We ran DFT (PBEsol) on a (11-20)-oriented trigonal NiZnSn2 surface (space group P-3m1, No. 164) (t_film = 6.2 Å) and found that its average DOS within approximately ±0.2 eV of the Fermi level is 0.585 states/eV per atom. We ran DFT (PBE) on the (10-10) surface plane of breithauptite (NiSb) (space group P6_3/mmc, No. 194) (t_film = 3.4 Å) and found that its average DOS within approximately ±0.2 eV of the Fermi level is 1.167 states/eV per atom.